First-principles data

Task: estimate the DFT (PBE) result for a sheet of SnZrSe3S (remark: doubtful: it includes the strain energy of another functional's geometry).
Answer: E_f -0.81 eV/atom

Task: estimate the PBE+D3(BJ) result for PbCaI4 (P2/m, monoclinic).
Answer: V/N 40.7 Å3/atom